Simulation summary

## freestanding corundum-type Ga2O3 (α phase, R-3c) nanosheet with (01-12) faces and a thickness of 7 cation layers, Miller indices referred to a 5.0 × 5.0 × 13.4 Å cell, clean surface
PBEsol on r2SCAN+rVV10 geometries results
remark: not checked against measurements
surface energy (mean of both faces): 1.6 J/m2
energy relative to the bulk β (C2/m) phase: 392.5 meV per cation
energy of the crystal that it was cut from relative to the bulk β (C2/m) phase: 24.7 meV per cation
magnitude of the difference between its faces' vacuum levels: 1.21 eV

## zb-AlN:Zn,Ti with Zn on 25% and Ti on 25% of cation sites, fully relaxed Al24Zn12Ti12N48 supercell, one special quasi-random structure
r2SCAN+rVV10 results
effective coordination number of Al: 3.9
mean bond length of Al: 1.892 Å
effective coordination number of Ti: 3.9
mean bond length of Ti: 1.919 Å
effective coordination number of Zn: 3.9
mean bond length of Zn: 2.022 Å

## reaction Ga(CH3)3(g) + SiH2Cl2(g) → Ga(SiHCl2)(CH3)2(g) + CH4(g)
ωB97X-D3(BJ) results
reaction entropy at 298 K and 1 bar: -2.7 J/(mol K)
zero-point contribution to the reaction enthalpy: 4.2 kJ/mol

## aqueous hydrolysis of the silicon model compound SiH(SiH3)2-SiH3 at the Si-Si bond, +3 explicit H2O, pure H2O, direct, no adduct
ωB97M-V/C-PCM//B3LYP-D4 results
remark: this method missed its lab check
Gibbs energy of the reactant complex relative to the separated reactants (25 °C): 28.0 kJ/mol
Gibbs energy of the first transition state relative to the separated reactants (Si-O forms, Si-Si breaks and H transfer, 25 °C): 154.7 kJ/mol
Gibbs energy of the intermediate relative to the separated reactants (with the bond broken and a new group on the center, 25 °C): 144.0 kJ/mol
Gibbs energy of the product complex relative to the separated reactants (25 °C): -31.6 kJ/mol

## nickel disilicide (NiSi2) (Fm-3m), randomly located oxygen interstitial defects (O_i), N_defects/N_sites = 5.8/100
DFT-PBEsol results
remark: not fully relaxed
root-mean-square displacement of the atoms from their lattice sites: 0.23 Å
largest principal strain against the perfect crystal at equal volume (in any cell, uncertain by up to 2 points): 1.2 %
mean number of Si neighbors of an interstitial: 2
mean number of Ni neighbors of an interstitial: 1

## the reaction CH2CNC* → CHCNC* + H* on Ru(10-15)
harmonic transition-state theory on optB88-vdW//rev-vdW-DF2 results
remark: the same calculation in rev-vdW-DF2 missed its lab check on barriers
log10 of the forward rate constant in s⁻¹ (200 °C): 4.6
log10 of the forward rate constant in s⁻¹ (300 °C): 6.1
log10 of the forward rate constant in s⁻¹ (400 °C): 7.2
log10 of the backward rate constant in s⁻¹ (300 °C, per site at unit coverages): 5.7

## densified amorphous SiO2, one Kr atom, at one cell's lowest site, centred 2.97 Å from the nearest atom of the undisturbed glass, closest contact Kr to O 3.09 Å, at rest
r2SCAN+rVV10 results
remark: the glass is a bond-switching model
harmonic wavenumber of the guest with the glass held still (highest mode): 90 cm-1
harmonic wavenumber of the guest with the glass held still (2nd highest mode): 70 cm-1
harmonic wavenumber of the guest with the glass held still (3rd highest mode): 50 cm-1

## surface reaction NH3(ads) + O(ads) → NH2(ads) + OH(ads) on Rh(211)
harmonic transition-state theory on optB88-vdW//rev-vdW-DF2 results
remark: the same calculation in rev-vdW-DF2 missed its lab check on barriers
log10 of the backward rate constant in s⁻¹ (300 °C, per site at unit coverages): 3.1

## gaseous RuH(CO), name: carbonylhydridoruthenium
r2SCAN-D4//ωB97X-D3(BJ) results
remark: not checked against measurements
vertical ionization energy: 8.22 eV
adiabatic ionization energy: 8.16 eV
vertical electron affinity: 0.92 eV

## adsorbed Cu cluster of size n = 4 on W(110), adsorbed without reacting with the surface
r2SCAN+rVV10 results
remark: this method missed its lab check
energy of the heaped or upright form less the flat-lying form: 1.35 eV

## dissociative electron ionisation of an isolated MoH(CO)5 molecule into MoH(CO)4⁺, neutral CO and 2 outgoing electrons
B2GP-PLYP-D3(BJ)//ωB97X-D3(BJ) results
remark: not checked against measurements
thermochemical threshold energy at 0 K: 8.86 eV

## bcc Mo Σ3(110) twist GB with S solute, sitting substitutionally on Mo positions, solute excess counted as 4.75 solute atoms per nm²
DFT (r2SCAN) results
remark: the solute changed the boundary's structure
shortest S-Mo distance: 2.45 Å
shortest S-S distance: 2.73 Å
Bader charge of the S solute: -0.95 e
expansion normal to the boundary, relative to the clean one: -0.14 Å